Formula	System	Functional	Remark	Nearest Al neighbour distance from the W solute [Å]	Nearest Cu neighbour distance from the W solute [Å]	Nearest Ta neighbour distance from the W solute [Å]	V_Voronoi of the W solute [Å3]
W substituting for Al at the coincidence interface of Al-terminated θ-CuAl2(001) with Ta-terminated WC-type TaN(0001)	most stable site, one solute atom per 1.08 nm², matched at 3:15 surface cells, rotated by 15°, TaN strained by 0.1% and -3.7%	r2SCAN	an idealized interface, with no sites tried inside the TaN	2.73	2.99	3.00	16.6